Compound & Symmetry & System & Method & Remark & Result \\
\hline
ferroelectric orthorhombic HfO$_2$ & - & O self-interstitial (O$_\text{i}$), net spin moment: 0 μB for charge +2, 1 μB for charge +1, metastable defect configuration for charge +1 & HSE06 & a lower electronic state was found; one charge is never the lowest (negative U); such values missed their lab check & Franck–Condon energy E$_{FC}$ in final charge state +2, from the ground-state geometry of initial charge state +1 2.38 eV; Huang–Rhys factor in charge state +2, starting from the geometry of charge state +1 38; 1D effective phonon energy ħΩ, charge +2, +2/+1 CCD 61 meV; Franck–Condon energy E$_{FC}$ in final charge state +1, from the ground-state geometry of initial charge state +2 3.46 eV; Huang–Rhys factor in charge state +1, starting from the geometry of charge state +2 98; 1D effective phonon energy ħΩ, charge +1, +2/+1 CCD 34 meV \\
wurtzite GaN & P6$_3$mc, #186 & defect pair of F in an interstitial position and a missing Ga atom (F$_\text{i}$–v$_\text{Ga}$), net magnetization 1 μB (q = +1), 2 μB (q = 0) & DD-r2SCAN & the spin is unsure; may be a broken-symmetry spin state; the same atoms are lower as another defect; such values missed their lab check & Franck–Condon energy E$_{FC}$ in final charge state +1, from the ground-state geometry of initial charge state 0 0.68 eV; Huang–Rhys factor in charge state +1, starting from the geometry of charge state 0 18; 1D effective phonon energy ħΩ, charge +1, +1/0 CCD 33 meV; Franck–Condon energy E$_{FC}$ in final charge state 0, from the ground-state geometry of initial charge state +1 0.57 eV; Huang–Rhys factor in charge state 0, starting from the geometry of charge state +1 15; 1D effective phonon energy ħΩ, charge 0, +1/0 CCD 33 meV \\